compound	space group	case	method	IP [eV]
ordered Hf₀.₅Zr₀.₅S₂	-	neutral Hf vacancy (V_Hf) in a sheet, supercell size: 24 atoms	r2SCAN+D3(BJ)-ATM	6.60
Zn3S2Te	P63mc	(10-10) surface, 10.3 Å film	HSE06	5.10
Zn₃S₂Se (101̄0) surface	P31m	t_film = 5.8 Å	LDA	6.22
InAlNSb	P3m1	(11-20) surface, 7.8 Å film	r2SCAN	4.80
Ca₃Al₂Ge₄ (110) surface	C2/m	t_film = 3.8 Å	PBEsol	3.46
ordered In₀.₅Ga₀.₅P (112̄0) surface	R3̄m	t_film = 4.0 Å	r2SCAN	5.03
strontium hexafluorogermanate (001) surface	Fm3̄m	t_film = 12.6 Å	r2SCAN+rVV10	9.20
hafnium triselenide	P2₁/m	2D form, layer count 2	rVV10	5.40
niobium oxide arsenate (100) surface	P4/n	t_film = 16.5 Å	PBEsol	7.80
Cd₂OSe (100) surface	Pnma	t_film = 12.0 Å	HSE03	5.27
BaScAuS₃ (110) surface	Cmcm	t_film = 3.8 Å	PBEsol	4.96
MgCu₂In₂S₅ (010) surface	Cm	t_film = 3.9 Å	PBEsol	5.29
CuBiS₂ (112̄0) surface	R3̄m	t_film = 4.2 Å	HSE06	5.84
Sr₂Sc₂O₅ (010) surface	C2/m	t_film = 8.2 Å	BLYP	3.74
CsLiTlBi	R3m	(11-20) surface, 7.3 Å film	r2SCAN	3.17
Cd5S3SeTe	Imm2	(010) surface, 8.5 Å film	BEEF-vdW	5.55